{"compound": "Al5InAs6", "space_group": "#1", "system": "neutral O in an interstitial position (O_i), 36-atom supercell, referenced to the pure elements", "method": "r²SCAN", "formation enthalpy [eV]": -1.64}